At the HSE06 hybrid DFT level, the Baᵢ× defect in Cs₂BaSn₂Te₄ (C2/m) (27-atom cell) shows a largest atomic shift in the host crystal of 1.548 Å.
At the HSE06 hybrid DFT level, the (100) surface of MgIn2Ga2 (P4/mbm) (7.2 Å film) shows a calculated VBM–CBM gap of 0.00 eV.
According to HISS, the V_Ta× defect in Ta₄IrCo (P4/mcc) (24-atom cell) has a density of states within about 0.4 eV of the Fermi energy of 0.578 states/eV per atom.
According to HSE06 hybrid DFT, the Mn_Cr defect in TaCr₂ (Fd3̄m) (1 in 16) has a density of states within about 0.4 eV of the Fermi energy of 0.673 states/eV per atom.